formula & space group & case & functional & remark & result \\
\hline
O15Sr5Ta4 & P-3m1, No. 164 & - & the Bethe-Salpeter equation (on r²SCAN's bands) & - & BSE binding energy of the lowest singlet exciton 0.494 eV; exciton singlet–triplet splitting 135.6 meV; energy of the first non-dark singlet exciton relative to the lowest singlet 121 meV \\
Ti6Sn7O26 & C2/c & - & HSE06, on the structure from r²SCAN, of the electrons alone, at long wavelengths & - & Δn (HSE06) 0.018; index of refraction calculated with HSE06 2.148 \\
(110) CuOTl surface & I-4m2, No. 119 & - & r²SCAN+U & - & VBM depth below vacuum 4.40 eV \\
Al3In4P7 & I-4m2, No. 119 & bands: hse06, direction: fastest, kelvin: 300, field: 100, length: 50 & ensemble Monte Carlo (on r²SCAN's valleys corrected by HSE06) & with couplings borrowed from higher states & peak electron drift velocity 1.01 10⁷ cm/s; applied field needed to bring electrons to 90% of their highest drift velocity 62 kV/cm; (v_peak − vd(2E_peak))/v_peak for electrons 14 %; electron drift velocity under an applied field of 100 kV/cm 1.01 10⁷ cm/s; average electron energy at 100 kV/cm 0.141 eV; transient electron drift velocity averaged over the initial 50 nm at 100 kV/cm 1.05 10⁷ cm/s \\
Lu2O6W & P2/c, No. 13 & - & HSE06 & - & calculated band gap 4.74 eV \\
(211) Al2PtRu surface & P4/mmm, No. 123 & - & r²SCAN & - & work function φ 4.58 eV \\
YScO3 & P63cm & (10-10) surface & r²SCAN & - & E_surf 1.34 J/m2 \\
indium monobismuthide & P4/mmm, No. 123 & - & PBEsol & - & bulk modulus B0 48 GPa \\
AsCsGaSb3 & Pnma, No. 62 & - & r²SCAN+rVV10 & - & bulk modulus B0 28 GPa \\
CdSb2 & Pna21, No. 33 & - & AMSET without the carriers' screening of phonons (r²SCAN's bands fitted to HSE06's, with spin-orbit coupling) & - & AMSET-predicted Seebeck coefficient α at nh = 10¹⁹ cm⁻³ and T = 300 K 278 μV K⁻¹; hole POP scattering rate at room temperature (undoped crystal) 16.6 per ps \\
CdIn2GeN4 & Pmn21 & temperature: 300, mass of: Ge, mass: 115.0 & Boltzmann equation in r²SCAN, with Ge's mass set to 115 & - & average lattice thermal conductivity at room temperature (BTE, r2SCAN) with the atomic mass of one element changed 32.27 W/mK; phonon thermal conductivity κph in the highest-κ direction at room temperature, from the Boltzmann equation with r2SCAN and a modified mass for one element 34.16 W/mK; lattice thermal conductivity along the least conductive direction at room temperature (BTE, r2SCAN, one element's atomic mass modified) 30.00 W/mK; lattice thermal conductivity anisotropy κ_max/κ_min at room temperature with one element's mass changed (BTE, r2SCAN) 1.14; direction-averaged κL at room temperature without isotope scattering (r2SCAN phonon BTE, modified atomic mass for one element) 33.74 W/mK; mean phonon Γ/ω at room temperature (r2SCAN BTE, atomic mass of one species altered) 0.45 % \\
MgN4Si2Zn & P21, No. 4 & temperature: 300, grain: 20 & r²SCAN & - & c-axis lattice thermal conductivity at room temperature from the Boltzmann transport equation with r2SCAN 36.02 W/mK \\
calcium indium oxide & Fd-3m, No. 227 & - & r²SCANh & - & εs 9.0 \\
gadolinium tungstate & Ia-3d, No. 230 & - & HSE06 & - & calculated smallest valence-to-conduction band separation at the same k-point 6.24 eV \\
Cd2HgSb4Zn & Pc, No. 7 & - & strained cells' stresses (r²SCAN) & - & longitudinal modulus M passed to AMSET 75 GPa \\
PbSn5O12 & Cmmm & wavelength: 380, thickness: 2000, diameter: 50, bias: 3, gap: HSE06, bands: semilocal & HSE06, with r²SCAN's spin-orbit correction & - & calculated photodiode band gap 2.25 eV \\
Ta4W3Sn & Im-3m & (110) surface & r²SCAN+rVV10 & - & E_surf 2.80 J/m2 \\
Al4As4SeZn & R3m, No. 160 & temperature: 300 & Boltzmann equation in PET-MAD, on a structure that the potential relaxed and DFT didn't & - & coherence (tunnelling) conductivity normalised to total κL at room temperature (BTE, MLIP force constants) 0.61 %; four-phonon scattering rate normalized to the total rate for heat-carrying phonons at room temperature (BTE with MLP force constants) 11.7 %; phonon mean free path at which the normalized cumulative κL reaches 0.5 (BTE with an MLFF, T = 300 K) 129.2 nm; phonon thermal conductivity along a at room temperature from the BTE with MLIP force constants 27.59 W/mK; κL along b at room temperature (BTE, MLIP) 27.59 W/mK; c-axis lattice thermal conductivity at room temperature from the Boltzmann transport equation with a machine-learned potential 16.02 W/mK \\
BaCu2 & P6/mmm, No. 191 & - & r²SCAN & - & crystal density 5.97 g/cm³; energy above the convex hull of competing phases 42 meV atom⁻¹; atomisation energy per atom 3.26 eV per atom; electronic DOS g(EF) 0.43 per eV per atom \\
Mg2Be8Se9S & P-4m2 & - & r²SCAN+rVV10 & - & magnetic moment 0.00 μB per atom \\
NaCl-type CMg & - & - & r²SCAN & - & volume per atom 12.4 Å3/atom \\
BaGa2Ge15In6Sr3 & R3, No. 146 & - & r²SCAN & - & energy above the convex hull of competing phases 41 meV atom⁻¹ \\
O3PdSr & Pnma, No. 62 & - & r²SCAN+rVV10 & - & formation energy per atom -1.65 eV per atom \\
B12Sc5Ta2 & R-3m, No. 166 & - & r²SCAN & - & magnetic moment 0.00 μB per atom \\
Au5Si3 & C2/m & - & r²SCAN & - & transport spin polarization (negative if minority spins dominate) 0.00 %; lowest Drude plasma frequency in any crystal direction 2.84 eV; largest principal plasma frequency 4.19 eV; ρλ 25.1 10⁻¹⁶ Ω m²; (ρλ)_min (best transport axis) 18.6 10⁻¹⁶ Ω m²; resistivity–mean free path product along the least favorable axis 34.8 10⁻¹⁶ Ω m² \\
BaGa2O10Sc2Sr3 & P1, No. 1 & - & r²SCAN & - & bulk modulus B0 119 GPa \\
chalcopyrite MgSb2Sn & - & - & HSE06+D3 & - & formation energy per atom -0.13 eV per atom \\
BeMg4Se5 & I-4, No. 82 & - & r²SCAN+rVV10 & - & volume per atom 24.0 Å3/atom \\
YAu8Sc7S16 & Pm & - & r²SCANh & - & εs 14.9 \\
Ba5N6Ti2 & P-1, No. 2 & - & HSE06 & - & formation energy per atom -1.06 eV per atom \\
beryllium perrhenate & P-3m1, No. 164 & - & vdW-DF3-opt2 & - & volume per atom 13.9 Å3/atom \\
1T-hafnium disulphide & P-3m1, No. 164 & carriers: electrons & a model fitted to full electron-phonon transport (PBEsol, on bands fitted to HSE06's) & not converged & maximum n-type power factor (direction-averaged, from a model fitted to full matrix elements) 13 μW/(cm K²) \\